Task: estimate the rev-vdW-DF2 result for the (110) surface of L10 CuNi [P4/mmm] (15.7 Å film) (remark: doubtful).
Answer: density of states within about 0.2 eV of the Fermi level 1.233 states/eV per atom

Q: What does PBEsol give for ZrNb3(1 0 0) surface [#65] (11.5-Å-thick slab) (remark: doubtful)?
A: The density of states within about 0.2 eV of the Fermi level is 1.175 states/eV per atom.